Simulation summary

Compound; Functional; Remark; Thermodynamic threshold energy at 0 K [eV]
the gas-phase dissociative electron attachment e⁻ + B(SiH3)2 → B(SiH3)⁻ + SiH3; PBE0-D3(BJ)//ωB97X-D3(BJ); not checked against measurements; 2.38
gas-phase reaction e + CoF(NH2) → Co(NH2) + F⁺ + 2e; ωB97M-V//ωB97X-D3(BJ); "not checked against measurements; spin-contaminated"; 22.74
dissociative attachment (e + AuCl → Au⁻ + Cl, gas phase); B2GP-PLYP-D3(BJ)//ωB97X-D3(BJ); not checked against measurements; 0.70
gas-phase dissociative electron attachment e⁻ + ScH(NHMe)2 → Sc(NHMe)2 + H⁻; ωB97M-V//ωB97X-D3(BJ); not checked against measurements; 2.48